the β-Ge$_3$N$_4$(0001) surface (P6$_3$/m, No. 176) (7.7 Å thick film) was studied in DFT (PBE), where its ionisation energy equals 5.88 eV.
Within rSCAN, a (1 0 0)-oriented surface of lautite (CuAsS) (11.3 Å thick film) is found to have an ionisation energy of 4.51 eV.